Computed values

Ag8GaRh7S16 (space group C2/m) was studied in r²SCANh, where its net moment equals 0.00 μB per atom.
The (10-13) surface of Zr2TaB6 (space group P6/mmm) was studied in DFT-r2SCAN, where its adsorption energy of whole H2 in r2SCAN equals -0.38 eV.
Within DFT-r2SCAN, YTh₃ (space group C2/m) is found to have an elongation of the equilibrium shape of 1, a flatness of the equilibrium shape of 1.01, a mean surface energy of the equilibrium shape of 1.07 J/m², a formation energy of a 5 nm particle of 0.325 eV per atom and a sphericity of the equilibrium shape of 0.92.
the Tc₂Ge (103) surface (space group I4/mmm) was studied in DFT-r2SCAN, where its surface energy equals 1.76 J/m².
Within r²SCAN+U, Mn21O40 (space group P1) is found to have an energy of formation of -1.79 eV per atom.
AgPtAsS₂ (space group Cmc2₁) was studied in r²SCAN+rVV10, where its shear modulus equals 23 GPa and its Young's modulus equals 63 GPa.
A neutral vacant Cu site in ordered CuBSe₁.₅S₀.₅ (space group C2) was studied in DFT-r2SCAN, where its change of the net moment by a vacancy equals 0.00 μB.
The (11-21) surface of Y3Pt5 (space group P-62m) was studied in DFT-r2SCAN, where its surface energy equals 1.34 J/m².
Within DFT-r2SCAN, the GdMg₂Au (112) surface (space group Cmcm) is found to have a work function of 3.69 eV.
Within DFT-r2SCAN, ZrCoZn (space group Imma) is found to have a volume of 15.3 Å³ per atom.
K₂₄Ag₇FeF₄₈ (space group P-1) was studied in DFT-r2SCAN, where its density equals 3.37 g/cm³, its energy above competing phases equals -3 meV/atom and its cohesive energy equals 3.52 eV/atom.
Within RPBE, ZrCu4Ag (space group F-43m) is found to have an adsorption energy of Cl less that of OH by RPBE of -0.539 eV.